[B2GP-PLYP-D3(BJ)//ωB97X-D3(BJ)] the gas-phase ion-pair formation e⁻ + AlH(OH)2 → AlH(OH)⁺ + OH⁻ + e⁻ (remark: not checked against measurements): thermochemical threshold Eth(0 K) = 10.82 eV
[RPBE//rev-vdW-DF2] dissociation of adsorbed CpH into adsorbed Cp and H on Ru(10-11): activation barrier relative to the adsorbed reactant = 0.33 eV, transition-state energy referenced to the vapour-phase reactant = -0.74 eV
[CCSD(T)//ωB97X-D3(BJ)] dissociative ionization of gas-phase WO2Cl2 by electron impact to give WO2Cl⁺ + Cl + 2e⁻ (remark: not checked against measurements; some of this molecule's thresholds have a large triples correction): thermochemical threshold Eth(0 K) = 13.99 eV
[PBEsol on HSE06 geometries] a-HfO2 on a-InGa3Zn2O8, model's 6 O atoms bonded to three Ga in the amorphous InGa3Zn2O8 in a stack (remark: atoms' shifts narrowly missed their lab check; one small model of the interface): ⟨ΔEB⟩ of O 1s (initial state, zero at the mean line inside the amorphous InGa3Zn2O8) = 0.00 eV, lowest initial-state contribution to the oxygen 1s chemical shift from the mean peak position inside the amorphous InGa3Zn2O8 = -0.34 eV, maximum initial-state O 1s core-level shift relative to the mean line inside the amorphous InGa3Zn2O8 = 0.30 eV